gold (Au) [Fm-3m], freestanding 1.86 nm (100) film, [001] transport, 9 ML slab, 300 K by RPBE on rescaled r2SCAN geometries (remark: not checked against measurements) → G_ball/W 19.5 G₀/nm, area-specific ballistic conductance G_bal/A 0.801 ×10¹⁵ S/m², ballistic conductance per area normalized to the bulk value 0.956, fraction of bulk conductivity at the same constant scattering time 0.911